First-principles data

Compound	Symmetry	System	Theory	Remark	Result
amorphous Al2O3 surface with an OH density of 7.2 nm⁻²	-	reaction [C4H10N]* + MoO2Cl2 → Cl* + [C4H10N]MoO2Cl* at a full inhibitor layer of butylamine (bound by BuNH2 + OH* → C4H10N* + H2O; 3.6 per nm²), less one molecule per cell,, 1.11 nm² supercell	ωB97M-V//r2SCAN+rVV10	not checked against measurements; an unconfirmed saddle; one patch of a glass that a learned potential made; other bonds change too; the slab has a lower form	transition-state energy referenced to the reactants at infinite separation 0.02 eV; energy barrier with respect to the adsorbed state 1.33 eV
LuPd2Si2	I4/mmm	(101) top surface, current in that plane and perpendicular to [010], single crystal with fully diffuse surfaces	r2SCAN + a Boltzmann size-effect model	not checked against measurements; its bulk resistivity comes from a calculation that missed its lab check	thin-film resistivity at 295 K and 5 nm thickness 18.1 μΩ cm; thin-film resistivity at 295 K and 10 nm thickness 14.6 μΩ cm; thin-film resistivity at 295 K and 20 nm thickness 12.8 μΩ cm
the 180° domain wall on (21-30) in wurtzite GaN	-	an IDB* with a kink every 2½ cells, whose step moves those kinks, at +5% biaxial strain across the polar axis	HSE06 on r2SCAN+rVV10 geometries	not checked against measurements; small changes of the gap are unreliable	calculated VBM–CBM gap (of a single domain, on the supercell's k-mesh) 2.51 eV; calculated VBM–CBM gap (with the walls, on the supercell's k-mesh) 2.48 eV; VBM energy measured from the VBM of a single domain 0.02 eV; ΔEc relative to a single domain 0.00 eV
gas-phase dissociative electron attachment e⁻ + ZnEt(OH) → ZnEt⁻ + OH	-	-	ωB97M-V//ωB97X-D3(BJ)	not checked against measurements	Eth (thermochemical, 0 K) 3.54 eV
reaction CFBr(g) + e⁻ → CBr(g) + F⁻(g)	-	-	ωB97M-V//ωB97X-D3(BJ)	not checked against measurements	Eth (thermochemical, 0 K) 1.74 eV
O-precovered Ru(0001) (0.25 ML, hcp sites, 2×2)	-	surface Ru atom (bonded to 9 Ru, and to N of the adsorbate; 1.2 Å below the adsorbate-free surface's top heavy atom) beside intact adsorbed tBuNH2, adsorbed at an areal density of 0.99/nm²	RPBE ΔSCF on r2SCAN+rVV10 geometries	its lab check passed, but had no case like this	binding energy of the Ru 3d5/2 photoemission line (zero at the Fermi level, calibrated using one measured line) 279.71 eV; Ru 3d5/2 relative binding energy (substrate line set to zero) -0.29 eV
ZnSe	-	interstitial molybdenum (Mo_i)	hybrid DFT (HSE06)	-	nearest-neighbour Mo–Se distance, charge state +3 2.73 Å; nearest-neighbour Mo–Zn distance, charge state +2 2.62 Å; nearest-neighbour Mo–Zn distance, charge state +1 2.59 Å; nearest-neighbour Mo–Zn distance, charge state 0 2.58 Å
gas-phase reaction Mo(iPrCp)2H2 → Mo(iPrCp)2 + H2	-	-	PBE0-D3(BJ)	not checked against measurements	reaction enthalpy at 298 K 110.2 kJ mol⁻¹; entropy of reaction at 298 K and 1 bar 142 J/(mol K)
amorphous oxide with a metal composition of In:Ga:Zn = 3:1:1	-	O atom (bonded to 2 In and 2 Ga at 1.86 to 2.31 Å), defect-free, melt-quenched sample 4	HSE06 on r2SCAN geometries	such values missed their lab check; a learned potential made the glass	¹⁷O QCC (C_Q) -2.51 MHz
added oxygen atom in amorphous Ta4N	-	in one cell, at the most stable site, with nearby atoms Ta 2.11, Ta 2.12, Ta 2.14, Ta 2.16, Ta 2.20 Å away, without zero-point energy	PBEsol on rescaled r2SCAN geometries	not checked against measurements; a learned potential made the glass	E_sol (most stable site, per atom, vs. triplet O2 gas) -4.29 eV
oxygen interstitial (O_i) in a-InGaZnO4 quenched at a rate of 3 K/ps	-	mean over 3 sites with 1 In + 1 Ga + 1 Zn around the defect's anion, Fermi level at the conduction band minimum, against ½O2	hybrid DFT (HSE06)	a learned potential made the glass; not checked against measurements, and a related check on crystals missed	defect formation energy, q = -2 -0.88 eV
one Zn atom filling a single Nb vacancy 4.1 Å beneath the Si-terminated (10-12) facet of NbSi2	-	-	r2SCAN+rVV10 on rescaled rev-vdW-DF2 geometries	the same calculation in rev-vdW-DF2 missed its lab check on pure metals	energy to replace one niobium atom with zinc using the elemental solids as reservoirs 3.92 eV